First-principles data

Crystal & System & Method & Remark & Activation barrier (from the molecule's lowest state beside the bond) [eV] \\
\hline
La$_2$Hf$_2$O$_7$ (amorphous) & reaction La-O + H2O → La-OH + H-O of one molecule with one La-O bond, at the bond with the lowest transition state found & r2SCAN+rVV10 & barely checked against measurements; a learned potential made the glass; probably about 0.2 eV too low, to judge by coupled cluster on molecules; the search is unsure in glasses with a metal; the attacked bond doesn't fully break & 0.08 \\